DFT results

According to DFT-PBE, the Mg-V-Mn compound Mg6VMn6 (C222, no. 21) has a maximum spin magnetic moment on a single atom of 2.910 Bohr magnetons.